At the r2SCAN with spin–orbit coupling level, C$_{10}$H$_9$ClN$_2$O$_4$ [No. 7] shows a valence spin splitting of 0.00 meV and a conduction spin splitting of 0.00 meV.
According to DFT-r2SCAN, Y$_3$Au$_2$In$_4$ [No. 12] has a formation energy of -0.72 eV/atom.
According to DFT-HSE06, MgSn$_4$Te$_5$ [No. 166] has a calculated least direct gap of 0.37 eV, a calculated band gap with spin-orbit coupling of 0.10 eV and a calculated least direct gap with spin-orbit coupling of 0.17 eV.
According to DFT-r2SCAN, CaRuIrP$_2$ [No. 119] has an absorption of a small sphere in water (400 to 700 nm) of 17 μm²/μm³ and an absorption of a small sphere in water (700 to 1350 nm) of 5.1 μm²/μm³.